{"formula": "Cr2NbO6", "sg": "P63/mcm", "xc": "r2SCAN+U", "calculated least direct gap [eV]": 0.28}